Simulation summary

Task: estimate the r2SCAN result for tetragonal Hf1 O4 Th1 in #115.
Answer: atomic volume 13 A^3/atom

Q: What does r2SCAN+D4 give for monoclinic Al4 Sb1 Si1 Te3 in #12?
A: The atomic volume is 30 A^3/atom.

Task: estimate the r2SCAN result for orthorhombic Ni2 Ru1 Ta1 in #40.
Answer: atomic volume 13 A^3/atom

Q: What does r2SCAN give for CrFe2Pt4 in P4/mmm?
A: The atomic volume is 14 A^3/atom.

Task: estimate the r2SCAN+rVV10 result for ThHf2S6 in P-31m.
Answer: atomic volume 25 A^3/atom

Q: What does r2SCAN give for orthorhombic K1 Nb2 O4 in #51 (nonmagnetic calculation)?
A: The atomic volume is 14 A^3/atom.

Q: What does r2SCAN give for cubic Cs3 Ge9 Si14 in #200?
A: The atomic volume is 23 A^3/atom.

Task: estimate the r2SCAN result for tetragonal Cd1 Hf2 O6 Sr1 in #137.
Answer: atomic volume 13 A^3/atom

Task: estimate the r2SCAN result for spinel CaY2S4.
Answer: atomic volume 27 A^3/atom

Task: estimate the r2SCAN result for monoclinic Ir3 Pd13 Sb16 in #10.
Answer: atomic volume 20 A^3/atom

Task: estimate the r2SCAN+rVV10 result for orthorhombic Ag2 Cs1 Pd1 Rb1 Te3 in #57.
Answer: atomic volume 33 A^3/atom

Task: estimate the r2SCAN+rVV10 result for hexagonal Al3 C3 Pb2 Zr2 in #194 (nonmagnetic calculation).
Answer: atomic volume 16 A^3/atom

Q: What does r2SCAN give for monoclinic N9 Ta7 in #12?
A: The atomic volume is 11 A^3/atom.

Q: What does r2SCAN+rVV10 give for tetragonal F4 Ge7 Se12 in #81?
A: The atomic volume is 24 A^3/atom.

Q: What does r2SCAN give for monoclinic Li2 Na1 O12 Si4 Ta1 in #5?
A: The atomic volume is 11 A^3/atom.

Task: estimate the r2SCAN0 result for Mg16ThSi7O32 in I-42m.
Answer: atomic volume 10 A^3/atom